Compound	Symmetry	Case	Method	Remark	Result
GdCoGe₃	Pmn2₁, #31	-	LDA+U	-	magnetic moment per atom 1.40 Bohr magnetons per atom
Al₈N₂AsP₃Sb₂	C2, #5	on the lattice of Ga8N2AsP3Sb2	DFT (r2SCAN)	-	mean NN distance 2.156 Å; avg. 1NN shell distance (Al site) 1.960 Å
SrAg₆Si₂	P4/mmm, #123	-	SCAN	-	DOS within ~0.2 eV of EF 0.279 states/eV per atom
NbCo₃Si₂	P4/mmm, #123	on the lattice of NbCo3Al2	DFT (PBEsol)	-	magnetic moment per atom 0.16 Bohr magnetons per atom
Pb₂ZnS₂Se	Cmc2₁, #36	-	DFT (LDA)	-	electron effective mass 0.37 mₑ
ordered ZnSe₀.₂₅S₀.₂₅Te₀.₅	Aem2, #39	-	DFT (r2SCAN)	-	volume per atom 24.6 Å³ per atom
YSe	P6₃mc, #186	-	SevenNet-l3i5 (machine-learned potential)	doubtful: it relaxed to a cell whose proportions differ from the given one's by over 8%	E_f -1.31 eV per atom
LaBi₂O₄Cl	P4/mmm, #123	-	PBEsol+D3(BJ)-ATM	-	volume per atom 16.9 Å³ per atom
Ta4Pt5Pd	P4/mmm	+1.5% uniaxial strain along [100]	hybrid DFT (HSE06)	-	DOS within ~0.2 eV of EF 0.524 states/eV per atom; uniaxial tensile stress (negative in compression) 5.521 GPa
La2Ru2CPb2	C2/m	at 1 GPa	DFT (r2SCAN)	-	maximum first-shell bond length around carbon 1.855 Å; relative volume change -1.248 %
C₇H₈O₂Te	P-1, #2	-	OFR2	doubtful	mh* (harmonic average over directions) 2.229 mₑ
Mg2Ta2O7	C2/m	-	M05-2X	-	calculated direct band gap 9.085 eV